First-principles data

Task: estimate the DFT (r2SCAN) result for the (001) surface of rocksalt InN (9.3-Å-thick slab).
Answer: ⟨dNN⟩ 2.315 angstrom, slab thickness between the outermost nuclei 6.973 angstrom and minimum nearest-neighbour distance 2.312 angstrom

Task: estimate the DFT (PBEsol) result for the (010) surface of orthorhombic Ag1 Al1 Cu1 [Imm2] (6.3-Å-thick slab).
Answer: ⟨dNN⟩ 2.549 angstrom, slab thickness between the outermost nuclei 4.737 angstrom and minimum nearest-neighbour distance 2.452 angstrom

Task: estimate the DFT (PBE) result for the (11-20) surface of Sn2SeTe [R-3m] (6.6 Å film).
Answer: ⟨dNN⟩ 2.976 angstrom, slab thickness between the outermost nuclei 4.394 angstrom and minimum nearest-neighbour distance 2.913 angstrom

Q: What does rev-vdW-DF2 give for an isolated sheet of monoclinic C2 Fe1 N2 Te2 [C2/m] (2 ML) (remark: doubtful)?
A: The ⟨dNN⟩ is 1.529 angstrom, the out-of-plane distance between the outermost atoms is 9.384 angstrom and the mean interlayer distance is 6.156 angstrom.

Task: estimate the PBE+D3(BJ) result for an isolated sheet of rhombohedral Ga1 Sb1 Se2 Te1 [R3m] (3 ML).
Answer: ⟨dNN⟩ 2.761 angstrom, out-of-plane distance between the outermost atoms 25.46 angstrom and mean interlayer distance 9.426 angstrom

Q: What does DFT (PBEsol) give for the (11-20) surface of trigonal As1 In2 P1 [P3m1] (8.4-Å-thick slab)?
A: The ⟨dNN⟩ is 2.540 angstrom, the slab thickness between the outermost nuclei is 7.003 angstrom and the minimum nearest-neighbour distance is 2.494 angstrom.

Task: estimate the DFT (PBEsol) result for the (100) surface of tetragonal Cs2 F1 I1 [P4/mbm] (17.4-Å-thick slab).
Answer: ⟨dNN⟩ 3.065 angstrom, slab thickness between the outermost nuclei 15.62 angstrom and minimum nearest-neighbour distance 2.741 angstrom

Q: What does DFT-LDA give for the (110) surface of L10 MnGa [P4/mmm] (7.5-Å-thick slab)?
A: The ⟨dNN⟩ is 2.526 angstrom, the slab thickness between the outermost nuclei is 5.862 angstrom and the minimum nearest-neighbour distance is 2.490 angstrom.

Q: What does DFT (PBEsol) give for the (111) surface of cubic Co3 Mn1 [Pm-3m] (7.9-Å-thick slab) (remark: doubtful)?
A: The ⟨dNN⟩ is 2.338 angstrom, the slab thickness between the outermost nuclei is 5.854 angstrom and the minimum nearest-neighbour distance is 2.292 angstrom.

Q: What does r²SCAN+D3(BJ) give for an isolated sheet of monoclinic Hf3 S2 Se2 Te2 [C2/m] (1 monolayer)?
A: The ⟨dNN⟩ is 2.630 angstrom, the out-of-plane distance between the outermost atoms is 3.773 angstrom, the lattice parameter a is 3.772 angstrom and the b lattice parameter is 19.57 angstrom.

Q: What does DFT (PBE) give for the (100) surface of FeB-type TiSi (13.1-Å-thick slab)?
A: The ⟨dNN⟩ is 2.468 angstrom, the slab thickness between the outermost nuclei is 11.41 angstrom and the minimum nearest-neighbour distance is 2.381 angstrom.

Q: What does DFT (PBEsol) give for the (11-20) surface of rhombohedral Ge2 Sb1 Ta1 [R3m] (3.7-Å-thick slab)?
A: The ⟨dNN⟩ is 2.506 angstrom, the slab thickness between the outermost nuclei is 2.864 angstrom and the minimum nearest-neighbour distance is 2.455 angstrom.